Crystal	System	Theory	Remark	E_sol per Ce (fluorite CeO2 → monoclinic ZrO2) [eV per Ce]	Δ(E_vac,near − E_vac,far) on doping (faces near to and far from the dopants) [eV]
a free-standing (001) film of 6 cation layers cut from monoclinic (P21/c) ZrO2	2×1 cell, bare, doped with 1 Ce for Zr per 54 Å² cell, dopants in the second cation layer	PBEsol on r2SCAN+rVV10 geometries	not checked against measurements	0.191	0.07